α-cristobalite SiO2(101) with 4.9 single silanols per nm², band of the O-H stretch of weakly hydrogen-bonded OH bonded to Si (the lower in wavenumber of 2 such; one mode per cell) at the reacting site before the step O-HfI3* + NH3 → O-HfI2(NH2)* + HI (earlier: HfI4 binds at O-H and loses I as HI), 1.6 nm² cell / rev-vdW-DF2 / mean bond length ⟨r⟩ of the stretching bonds: 0.982 Å
clean Ru(0001), band of the symmetric Ru-C stretch of CH3 bonded to three Ru (one mode per cell) at the reacting site before the step Me* + H* → CH4 (earlier: CH4 dissociates at a bond to H), A_cell = 1.0 nm² / r2SCAN+rVV10 / mean bond length ⟨r⟩ of the stretching bonds: 2.286 Å / Cartesian interatomic force constant along the bond: 2.2 eV/Å²
β-Si3N4(0001) covered with NH2 (6.0 nm⁻²) and NH (6.0 nm⁻²), band of the symmetric Si-C stretch of CH3 bonded to Si (mixed with the symmetric Si-N stretch of NH bonded to two Si; 2 modes per cell) at the reacting site after the step N-H* + SiMe3(NMe2) → N-SiMe2(NMe2)* + CH4, A_cell = 1.5 nm² / DFT (PBEsol) (remark: the product may have lower forms) / mean bond length ⟨r⟩ of the stretching bonds: 1.876 Å
amorphous InGaZnO4 with a surface OH density of 6.9 nm⁻², band of the symmetric Si-Cl stretch of Cl bonded to Si (the 2nd highest in wavenumber of 3 such; one mode per cell) at the reacting site after the step O-H* + Si2Cl6 → O-Si(SiCl3)Cl2* + HCl (SiCl3 = trichlorosilyl), A_cell = 1.2 nm² / r2SCAN+rVV10 (remark: one small patch, and a learned potential made the glass; the product may have lower forms) / mean bond length ⟨r⟩ of the stretching bonds: 2.056 Å / Cartesian interatomic force constant along the bond: 13.9 eV/Å²
hydroxylated monoclinic HfO2(-111) with terminal and bridging OH densities of 2.3 and 2.3 nm⁻² respectively, band of the Hf-O stretch of OH bonded to two Hf (mixed with the bend of OH bonded to two Hf; antisymmetric Hf-O stretch of O bonded to four Hf; the higher in wavenumber of 2 such; one mode per cell) at the reacting site after the step O-HfCl3* + H2O → O-HfCl2(OH)* + HCl (earlier: HfCl4 binds at O-H and loses Cl as HCl), A_cell = 1.3 nm² / DFT (PBEsol) (remark: the product may have lower forms) / mean bond length ⟨r⟩ of the stretching bonds: 2.058 Å
Ir(111), with a quarter layer of O in fcc hollows (2×2), band of the C-H stretch of CH2 bonded to two C (the highest in wavenumber of 3 such; 2 modes per cell) at the reacting site after the step Ru(EtCp)2 → C14H17Ru* + H* (Ru(EtCp)2 dissociates at a C-H bond of an ethyl's CH3), 1.0 nm² cell / DFT (PBEsol) (remark: the product may have lower forms) / mean bond length ⟨r⟩ of the stretching bonds: 1.109 Å